First-principles data

| Formula | System | Theory | Remark | Result |
|---|---|---|---|---|
| pristine wurtzite ZnO(10-10) | Cl atom (bonded to 2 Zn of the surface) of reacted MoO2Cl2 (split into ClMoO2 (on O and Zn) and Cl (on Zn)), at a coverage of 0.75/nm² | r²SCAN ΔSCF on r²SCAN+rVV10 geometries | not checked against measurements; other products may be lower | chemical shift ΔE$_b$ of the chlorine 2p3/2 binding energy relative to chlorine bonded to molybdenum in MoO$_2$Cl$_2$ vapour -2.92 eV; ΔBE_initial(Cl 2p3/2) vs. Cl bonded to Mo in MoO$_2$Cl$_2$(g) -1.63 eV; electronic relaxation part of the chlorine 2p3/2 XPS shift, referenced to Cl attached to Mo in MoO$_2$Cl$_2$ vapour -1.29 eV |
| amorphous HfO2 with 6.7 F per nm² | Cl atom (bonded to Hf, and to Hf of the surface) of intact adsorbed HfCl4, coverage 0.84 per nm² | r²SCAN ΔSCF on r²SCAN+rVV10 geometries | not checked against measurements; one small patch, and a learned potential made the glass; the surface is metastable, as it has a lower form; a bond of the surface opens | chemical shift ΔE$_b$ of the chlorine 2p3/2 binding energy relative to chlorine bonded to hafnium in HfCl$_4$ vapour -1.94 eV; ΔBE_initial(Cl 2p3/2) vs. Cl bonded to Hf in HfCl$_4$(g) -0.81 eV; electronic relaxation part of the chlorine 2p3/2 XPS shift, referenced to Cl attached to Hf in HfCl$_4$ vapour -1.13 eV |